Benchmark for UFeGa (P-62m)

### Lattice constant c
| source | value | notes |
|---|---|---|
| PBEsol | 3.916 Å | calculated |
| measured | 3.903 Å | Fe2P type |
| measured | 3.901 Å | Fe2P type |

### Lattice constant a
| source | value | notes |
|---|---|---|
| PBEsol | 6.433 Å | calculated |
| measured | 6.731 Å | Fe2P type |